Computed values

Compound & Space group & System & Functional & Result \\
\hline
AlPoBr & P2$_{1}$/c, no. 14 & evaluated at temperature T = 600 K & r2SCAN+rVV10 & b-direction phonon thermal conductivity k$_{ph}$ 0.76 W m-1 K-1 \\
Sr$_{2}$FeAl$_{3}$O$_{8}$ & P2$_{1}$, no. 4 & evaluated at temperature T = 600 K & r2SCAN+U & κ$_{lat}$ 1.5 W m-1 K-1; κ$_{L}$ (isotopically pure) 1.5 W m-1 K-1; polycrystalline lattice thermal conductivity (100 nm grain size) 1.4 W m-1 K-1; lattice thermal diffusivity 0.57 mm²/s; volumetric specific heat at constant volume 2.67 MJ/(m³ K); heat-capacity-weighted anharmonic linewidth-to-frequency ratio in percent 5.4 \\